Computed values

Crystal & Case & Method & Remark & Energy required to break the bond at T = 0 K [eV] \\
\hline
gas-phase dissociation SiH3(NEtMe) → SiH3 + NEtMe & - & r2SCAN-D4//ωB97X-D3(BJ) & not checked against measurements & 3.41 \\
gas-phase dissociation Mg(vinyl)2 → Mg(vinyl) + C2H3 & - & PBE0-D3(BJ)//ωB97X-D3(BJ) & not checked against measurements & 2.88 \\
the gas-phase dissociation Hdmap → CH3CH(CH2)OH + NMe2 & parent molecule: 1-dimethylamino-2-propanol & PBE0-D3(BJ)//ωB97X-D3(BJ) & not checked against measurements & 3.29 \\
gas-phase dissociation Ag(CNMe) → Ag + CNMe & CNMe: methyl isocyanide & PBE0-D3(BJ)//ωB97X-D3(BJ) & not checked against measurements & 0.31 \\
gas-phase dissociation Sn(NMe2) → Sn + NMe2 & - & r2SCAN-D4//ωB97X-D3(BJ) & not checked against measurements; an atom's spin-orbit lowering may be too small & 2.44 \\
gas-phase bond fission of SiBrI$_{2}$ yielding SiBrI + I & - & B2GP-PLYP-D3(BJ)//ωB97X-D3(BJ) & not checked against measurements & 1.57 \\
gas-phase dissociation MoO(OEt) → MoO + OEt & - & CCSD(T)//ωB97X-D3(BJ) & not checked against measurements; some of this molecule's thresholds have a large triples correction; a structure keeps a stray imaginary mode & 4.63 \\
gas-phase dissociation TaEt → Ta + C2H5 & - & CCSD(T)//ωB97X-D3(BJ) & not checked against measurements; an atom's spin-orbit lowering may be too small & 2.28 \\
gas-phase dissociation InMe2(NEtMe) → InMe(NEtMe) + CH3 & - & r2SCAN-D4//ωB97X-D3(BJ) & not checked against measurements & 2.40 \\
gas-phase dissociation PtCp(OH) → Pt(OH) + Cp & - & PBE0-D3(BJ)//ωB97X-D3(BJ) & not checked against measurements & 3.38 \\
gas-phase dissociation YMe2(OH) → YMe(OH) + CH3 & - & PBE0-D3(BJ)//ωB97X-D3(BJ) & not checked against measurements & 2.64 \\
gas-phase dissociation MoCl3(NCMe) → MoCl3 + MeCN & NCMe: acetonitrile & ωB97M-V//ωB97X-D3(BJ) & not checked against measurements & 0.77 \\
gas-phase bond fission of ReBr$_{2}$ yielding ReBr + Br & - & r2SCAN-D4//ωB97X-D3(BJ) & not checked against measurements; a ground state's spin is unsure & 4.16 \\
gas-phase dissociation GeCpCl3 → GeCpCl2 + Cl & - & PBE0-D3(BJ)//ωB97X-D3(BJ) & not checked against measurements & 3.86 \\
gas-phase dissociation ScCp3 → ScCp2 + Cp & - & PBE0-D3(BJ)//ωB97X-D3(BJ) & not checked against measurements & 2.91 \\
gas-phase bond fission of HfH$_{2}$F$_{2}$ yielding HfH$_{2}$F + F & - & ωB97M-V//ωB97X-D3(BJ) & not checked against measurements; a structure keeps a stray imaginary mode & 7.25 \\